Computed values

r2SCAN+rVV10 with HSE06 band edges predicts that NbO(110)/Bi2O2Se(103) (remark: this method failed a lab check: a barrier's change between two metals on one substrate) has an electron injection barrier of -0.962 eV and a hole injection barrier of 1.91 eV.
r2SCAN+rVV10 with HSE06 band edges gives Ta6S(10-1)/monoclinic HfZrO4(001) [ferroelectric hafnia (100)] (remark: this method failed a lab check: a barrier's change between two metals on one substrate) an electron injection barrier of 1.49 eV and a hole injection barrier of 4.23 eV.
r2SCAN+rVV10 with HSE06 band edges gives Pt(110)/NdRhO3(100) (remark: this method failed a lab check: a barrier's change between two metals on one substrate; 4f levels left out) an electron injection barrier of 1.22 eV and a hole injection barrier of 1.04 eV.
r2SCAN+rVV10 with HSE06 band edges gives the GeSe monolayer/NbSe2 interface (remark: this method failed a lab check: a barrier's change between two contacts, against spectra) an electron injection barrier of 1.80 eV and a hole injection barrier of 0.0653 eV.
r2SCAN+rVV10 with HSE06 band edges gives Ti(0001)/MgTe(10-10), lattice match 2 (remark: this method failed a lab check: a barrier's change between two metals on one substrate) an electron injection barrier of 0.732 eV and a hole injection barrier of 2.38 eV.
r2SCAN+rVV10 with HSE06 band edges gives Au(100)/Ge(100) (remark: this method failed a lab check: a barrier's change between two metals on one substrate) an electron injection barrier of 0.639 eV and a hole injection barrier of 0.0321 eV. Measurements on Au on Ge find a Schottky barrier for electrons of 0.59 eV (300 K) and a Schottky barrier for holes of 0.07 eV (interface Fermi level above valence-band maximum).
r2SCAN+rVV10 with HSE06 band edges gives NiB(111)/AgLaOS(103) (remark: this method failed a lab check: a barrier's change between two metals on one substrate) an electron injection barrier of 0.902 eV and a hole injection barrier of 1.49 eV.
r2SCAN+rVV10 with HSE06 band edges predicts that Mg(10-11)/BaSb2O6(11-20), lattice match 3 (remark: this method failed a lab check: a barrier's change between two metals on one substrate) has an electron injection barrier of 0.312 eV and a hole injection barrier of 4.55 eV.
r2SCAN+rVV10 with HSE06 band edges predicts that Imm2 Cu2GeTe3(010) on Fm-3m MgO(100) (remark: this method failed a lab check: a barrier's change between two metals on one substrate) has an electron injection barrier of 4.62 eV and a hole injection barrier of 2.08 eV.
r2SCAN+rVV10 with HSE06 band edges gives ZrSi2(010)/monoclinic Al2O3(100) (remark: this method failed a lab check: a barrier's change between two metals on one substrate) an electron injection barrier of 1.65 eV and a hole injection barrier of 4.99 eV.
r2SCAN+rVV10 with HSE06 band edges predicts that SrPd5(10-10)/InP(110) (remark: this method failed a lab check: a barrier's change between two metals on one substrate) has an electron injection barrier of 0.342 eV and a hole injection barrier of 1.04 eV.
r2SCAN+rVV10 with HSE06 band edges predicts that Tc(0001)/K2PtS2(011) (remark: this method failed a lab check: a barrier's change between two metals on one substrate) has an electron injection barrier of 0.421 eV and a hole injection barrier of 1.98 eV.